amorphous InGaZnO_x (In/Ga/Zn molar ratio 1/3/2), Ga atom (neighbours O at 1.83, 1.83, 1.85 and 1.90 Å; nearest metal Ga at 2.98 Å; 3.55 Å from the defect) at interstitial H (charge 0; as H on metal; nearest metals Zn at 1.7 Å, Zn at 1.9 Å, Zn at 2.7 Å, In at 2.8 Å and Zn at 2.8 Å)
functional: HSE06 on r²SCAN geometries
remark: a learned potential made the glass; this form is never the stable one in HSE06
s-orbital spin population in the atom's PAW sphere: -0.001 electrons
spin-up minus spin-down p occupancy of the atom's PAW sphere: 0.000 electrons
local d spin magnetization in the PAW sphere: 0.001 electrons

wz-GaN with a cation-site Gd concentration of 8.33%, film orientation (0001), biaxial strain +2%, one Ga44Gd4N48 SQS, switching path: uniform, via layered hexagonal
functional: r²SCAN+rVV10
switched charge density along c divided by two (Ps): 119.2 μC/cm2
average displacement of the anions with respect to the cations: 1.185 angstrom
path-averaged effective charge of an anion: -3.05 e

reaction Ru(PhEt)(chd)* → Ru(cyclo[C(CHCH3)CHCHCHCHCH])(chd)* + H* on Ru(0001) precovered with 1.3 PhEt per nm², 1.59 nm² cell, PhEt: ethylbenzene, chd: 1,3-cyclohexadiene
functional: optB88-vdW//rev-vdW-DF2
remark: the same calculation in rev-vdW-DF2 missed its lab check on clean surfaces' barriers; any barrier to entering the layer is left out
ETS relative to the gas-phase reactant: -0.89 eV

α-Ge, substitutional nitrogen dopant (N_{Ge}), experimental lattice constant, charge state +1, Td symmetry
functional: r2SCAN meta-GGA
mean N–Ge distance over 4 neighbors of the defect N atom in a 64-site cell with one k-point: 2.140 angstrom
total magnetic moment (spin contribution): 0 μ_B

reactant complex of the gas-phase abstraction Ru(EtCp)2 + CH3 → Ru(cyclo[C(CHCH3)CHCHCHCH])(EtCp) + CH4, doublet spin state
functional: r²SCAN-D4//ωB97X-D3(BJ)
remark: not checked against measurements
ΔH(298 K) relative to separated reactants: -4.1 kJ mol⁻¹

clean Cu(111), reaction CoCp2 → Co(C5H5)* + C5H5* (CoCp2 = bis(cyclopentadienyl)cobalt) at a full inhibitor layer of butanethiol (bound by BuSH → C4H9S* + ½ H2; 6.1 per nm²), less one molecule per cell,, at a gas pressure of 10 Pa, in a 1.48 nm² simulation cell
functional: transition-state theory on rev-vdW-DF2//r²SCAN+rVV10
remark: not checked against measurements; a surface atom is drawn up, over an unknown barrier; from a constrained structure, not a true saddle; with estimated vibrations
log10 of the forward rate constant from the adsorbed state (s⁻¹) at 250 °C: -25.0

β-Ga2O3 (C2/m) with Sb on 4.17% of the Ga sites (1.6×10²¹ cm⁻³), periodic array of neutral dopants, site beside 6 O, at the undoped r2SCAN lattice, site symmetry m, no spin-orbit coupling
functional: LAK on r²SCAN geometries
remark: not checked against measurements; another form is close in energy, and other methods may prefer it
theoretical mean energy of the in-gap dopant band (VBM = 0): 2.49 eV
theoretical lower edge of the in-gap impurity band relative to the VBM: 2.14 eV
theoretical maximum energy of the in-gap impurity band (IB), referenced to Ev: 2.59 eV
in-gap impurity band (IB) occupancy: 100 %
Sb-projected weight of the in-gap impurity band: 36 %
degree of localisation of the in-gap impurity band on the atoms neighbouring Sb: 51 %

O⁺ fragment ion production via e⁻ + HfOBr2 → HfBr2 + O⁺ + 2e⁻ in the gas phase
functional: CCSD(T)//ωB97X-D3(BJ)
remark: not checked against measurements
thermochemical threshold at 0 K: 20.83 eV

free-standing (110) film of 10 cation layers cut from zinc blende (F-43m) AlN, 4.4 × 4.4 × 4.4 Å cell setting, 2×2 lateral supercell, uptake of 3 H2O per 54 Å² of each surface
functional: one-shot HSE06 on r²SCAN+rVV10 orbitals and geometries
remark: not checked against measurements; sensitive to the arrangement of H; the k-mesh can miss a band edge
average ionization potential of the two surfaces: 6.01 eV
mean electron affinity of the two faces: 2.33 eV
theoretical energy gap (counting any surface states): 3.68 eV

perovskite BaTiO3, stress-free, space group R3m, pseudocubic axes a ≤ b ≤ c
functional: r²SCAN+rVV10
unit-cell edge length a: 4.005 angstrom
unit-cell edge length b: 4.005 angstrom
cell length c: 4.007 angstrom
formula unit volume Vfu: 64.27 Å3

[Ta(O2)3(H2O)2]⁻ anion in water, distorted dodecahedral, singlet, ligand bound by 6 O; ligand, in any protonation state: peroxide
functional: ωB97M-V/SMD//B3LYP-D4 with no outer waters
Ta partial atomic charge (IAO): 1.89 e
IAO fragment charge averaged over the O2 ligands: -1.09 e
IAO charge per coordinated H2O (avg.): 0.19 e
most positive H atomic charge (IAO): 0.446 e

amorphous In-Zn-O with In:Zn = 1:3, Zn atom (bonded to 4 O at 1.93 to 2.06 Å), non-defective cell, melt-quench realization 3
functional: r2SCAN meta-GGA
remark: such values missed their lab check; a learned potential made the glass
⁶⁷Zn quadrupole coupling constant (C_Q): -13.7 MHz
EFG asymmetry parameter η: 0.56

wz-GaN with a cation-site Sc concentration of 25%, fully relaxed, single Ga36Sc12N48 SQS, single domain
functional: r2SCAN meta-GGA
remark: not checked against measurements
piezoelectric stress coefficient e33: 1.43 C m⁻²
piezoelectric stress coefficient e31: -0.49 C m⁻²
piezoelectric stress coefficient e15: -0.25 C m⁻²
piezoelectric stress constant e31,f of a clamped thin film: -1.11 C m⁻²

gaseous Co(allyl), name: (allyl)cobalt
functional: PBE0-D3(BJ)//ωB97X-D3(BJ)
remark: not checked against measurements
VIE: 6.69 eV
IP_ad: 6.59 eV
vertical EA: 0.75 eV

gas-phase reaction PMe2(NH2) → PMe2 + NH2
functional: CCSD(T)//PBE0-D3(BJ)
remark: not checked against measurements
bond strength as the dissociation enthalpy at T = 298 K: 335.1 kJ mol⁻¹

bare (100)-oriented silicon surface with asymmetric dimers in a primitive (2×2) pattern, O atom (in C5MoO5; bonded to C; O-C 1.14 Å) of reacted Mo(CO)6 (split into C5MoO5 (on Si) and CO (on Si)), 0.85 nm⁻² coverage
functional: r²SCAN ΔSCF on r²SCAN+rVV10 geometries
remark: its lab check passed, but had no case like this; other products may be lower; less sure, as electrons probably drifted into a level that the hole pulls down
O 1s binding energy (referenced to the vacuum level of the adsorbate-free surface, calibrated to one measured line): 538.68 eV

SiO2/4H-SiC(1-100), O atom (bonded to 2 Si at 1.63 to 1.65 Å with an angle of 124°; 0.3 Å into the amorphous SiO2 from the interface) in a stack
functional: PBEsol ΔSCF on HSE06 geometries
remark: atoms' shifts narrowly missed their lab check; one small model of the interface
O 1s XPS peak shift towards higher binding energy from the average position inside the amorphous SiO2: -0.67 eV
initial-state shift ΔEB of the O 1s level relative to its mean in the interior of the amorphous SiO2: 0.04 eV
final-state term of ΔEB(O 1s) relative to the mean line inside the a-SiO2: -0.71 eV

atomic P adsorbed on Si-terminated hexagonal MoSi2(10-11)
functional: RPBE//rev-vdW-DF2
remark: the same calculation in rev-vdW-DF2 missed its lab check
formation energy with PH3(g) and H2(g) as reference states: -0.94 eV

alpha-Ga2O3, titanium substitutional on gallium (Ti_{Ga}), q = +1, defect density 1×10²⁰ cm⁻³, without phonon-carrier scattering, orientational average
functional: HSE06 (partly with r²SCAN force constants) + T-matrix and Boltzmann transport
remark: the same calculation in r2SCAN missed its lab check on dopants that give free carriers; the defect's scattering is probably a little low
LTC at 300 K with the defect modelled solely by changes in interatomic force constants: 14.3 W/(m·K)

CH2CO/Mo(111)
functional: detailed balance with unit sticking on r²SCAN+rVV10//rev-vdW-DF2
remark: the same calculation in rev-vdW-DF2 missed its lab check on binding energies
lg(k_des/s⁻¹) at T = 200 °C: -12.9
lg(k_des/s⁻¹) at T = 300 °C: -7.6
lg(k_des/s⁻¹) at T = 400 °C: -3.9

Mo3CoB3 (Cmcm), r2SCAN structure, axes a < b < c
functional: r²SCAN + Boltzmann transport with a constant mean free path
remark: not checked against measurements
transverse ordinary magnetoresistance Δρ/ρ0 (three-axis mean, B × mean free path = 100 T·nm): 3.9 %
transverse ordinary magnetoresistance Δρ/ρ0 (three-axis mean, B × mean free path = 1000 T·nm): 83 %
orbital magnetoresistance with field parallel to current (average of three axes, B times mean free path = 100 T nm): 1.9 %
orbital magnetoresistance with field parallel to current (average of three axes, B times mean free path = 1000 T nm): 27 %

bond scission in a free SiCl(OSiH3) molecule to form SiCl and SiH3O
functional: PBE0-D3(BJ)//ωB97X-D3(BJ)
remark: not checked against measurements
BDE at 0 K: 5.26 eV

in-layer Fe interstitial defect in free-standing ML 2H-WS2
functional: HSE06 hybrid DFT
remark: the same atoms are lower as another defect; such sites, shapes and spins missed their lab check
nearest-neighbor distance of the Fe atom (to S) in the 0 charge state: 2.14 angstrom
atomic charge of Fe by Bader partitioning, total charge 0: 0.47 e
net magnetic moment from spin at q = -1: 1 μ_B
nearest-neighbor distance of the Fe atom (to S) in the -1 charge state: 2.12 angstrom
atomic charge of Fe by Bader partitioning, total charge -1: 0.50 e

Br-covered Al(111) at a coverage of 4.8 Br atoms/nm², starting from the clean surface, removal of one surface atom as AlBr2(g), 0.83 nm² slab cell
functional: r²SCAN+rVV10
remark: not checked against measurements; a rebuilt layer, which a real surface needn't reach; an upper bound
lowest removal energy found among the sites, with any ligands supplied by the surface: 2.48 eV

hydroxylated α-Al2O3(0001) slab carrying 15.3 bridging OH groups per square nanometer of surface, Al atom (in CH4Al; bonded to H and C, and to 2 O of the surface) of reacted AlMe (turned into CH4Al (with H from the slab, on O)), 0.73 nm⁻² coverage
functional: HSE06 ΔSCF on r²SCAN+rVV10 geometries
remark: its lab check passed, but had no case like this; its calibration, in a metal, may not carry over; other products may be lower
Al 2p3/2 binding energy (referenced to the vacuum level of the adsorbate-free surface, calibrated to one measured line): 77.40 eV

amorphous InGaZnO4, Ga atom (bonded to 5 O at 1.86 to 2.27 Å), non-defective cell, melt-quench realization 8
functional: HSE06 on r²SCAN geometries
remark: such values missed their lab check; a learned potential made the glass
⁷¹Ga NMR quadrupolar coupling parameter C_Q: -20.2 MHz

excess nitrogen atom in a-MoN, single-cell value without ZPE, topmost saddle of the optimal percolation path, neighbors Mo (1.86 Å), Mo (2.03 Å), Mo (2.26 Å)
functional: PBEsol on rescaled r²SCAN geometries
remark: not checked against measurements; the glass itself settled at a saddle, which makes this unsure; one hop may have a higher saddle; the chain of hops may not join up in DFT; exchange with the host's own atoms wasn't searched, and may be easier; for H in metallic glasses such barriers are mostly above the measured ones; a learned potential made the glass
Ea,perm (per atom, vs. N2 gas): 1.69 eV

CHCHCHC(CH)CHC* + O* -> CCHCHC(CH)CHC* + OH* on Rh (111)
functional: optB88-vdW//rev-vdW-DF2
remark: not checked against measurements
reaction energy at infinite separation of the adsorbed species: 0.18 eV

O interstitial in 5:1:3 (In:Ga:Zn) amorphous In-Ga-Zn oxide, mean across sites
functional: HSE06 hybrid DFT
remark: a learned potential made the glass; not checked against measurements, and a related check on crystals missed; the RPA puts such levels lower in energy
(0/2-) charge transition level below the CBM: 0.72 eV

gaseous IrClBr2, name: dibromochloroiridium
functional: ωB97X-D3(BJ)
Ir–Cl separation: 2.184 angstrom
center-to-ligand Ir-Br separation: 2.310 angstrom
∠Br–Ir–Br: 103 degrees
minimum Br-Ir-Cl angle: 103 degrees
widest Br–Ir–Cl angle: 154 degrees

gas-phase reaction Rh(acac) + SiH2Cl2 → RhH(SiHCl2)(acac), acac: acetylacetonate
functional: r²SCAN-D4//ωB97X-D3(BJ)
remark: the same calculation in ωB97M-V missed its lab check on transition metals' reaction enthalpies; a ground state's spin is unsure; the bond is only partly broken in the product
enthalpy change of the reaction at 298 K: -256.3 kJ mol⁻¹

wurtzite AlN doped with Zn on 18.8% of cation sites and charge-compensated by vacancies on 6.25% of the N sites, no applied stress, one SQS realization with cell contents Al39Zn9N45
functional: r2SCAN meta-GGA
remark: not checked against measurements
unit-cell edge length a: 3.155 angstrom
c-axis length: 5.039 angstrom